DFT results

Task: estimate the r²SCAN result for the (010) surface of ScFe4Si2 (space group Pnnm) (ending in Fe over Fe and Si and, on the other side, ending in Sc over Fe).
Answer: mean E_surf 2.19 J/m^2 and average of the principal surface stresses (mean of both faces, tension positive) 0.3 N/m

Task: estimate the r²SCAN result for the (0 0 1) facet of AlCuNi2 (space group P4/mmm) (top layer CuAl, then 2 Ni and, on the other side, top layer 2 Ni, then CuAl).
Answer: mean E_surf 2.49 J/m^2 and average of the principal surface stresses (mean of both faces, tension positive) 2.2 N/m

Task: estimate the r²SCAN result for the (1 1 1) facet of B2 CdSc (space group Pm-3m) (top layer Sc, then Cd and, on the other side, top layer Cd, then Sc).
Answer: mean E_surf 1.40 J/m^2 and average of the principal surface stresses (mean of both faces, tension positive) 0.7 N/m

Task: estimate the r²SCAN result for the (1 1 0) facet of CoMn5 (space group Cmmm) (top layer Mn, then Co and, on the other side, top layer Mn, then Mn, Mn, Mn and Co).
Answer: mean E_surf 2.04 J/m^2 and average of the principal surface stresses (mean of both faces, tension positive) 1.0 N/m

Q: What does r²SCAN give for the (0 0 1) facet of CaBe2Ge2-type Pd2SrSb2 (top layer Sr, then Sb and, on the other side, top layer Pd, then 2 Sb)?
A: The mean E_surf is 0.89 J/m^2 and the average of the principal surface stresses (mean of both faces, tension positive) is -0.2 N/m.

Task: estimate the r²SCAN result for the (0 0 1) facet of Ir2HoSi2 (space group P4/nmm) (top layer Ho, then Ir and, on the other side, top layer Si, then 2 Ir).
Answer: mean E_surf 1.87 J/m^2 and average of the principal surface stresses (mean of both faces, tension positive) 0.7 N/m

Task: estimate the r²SCAN result for the (101) surface of RhIr3 (space group I4/mmm) (ending in Rh over Ir and, on the other side, ending in Ir over Ir and Ir).
Answer: mean E_surf 3.13 J/m^2 and average of the principal surface stresses (mean of both faces, tension positive) 3.3 N/m

Task: estimate the r²SCAN result for the (001) surface of CoIr3 (space group C2/m) (ending in Co over Ir and, on the other side, ending in Ir over Ir and Ir).
Answer: mean E_surf 2.93 J/m^2 and average of the principal surface stresses (mean of both faces, tension positive) 1.6 N/m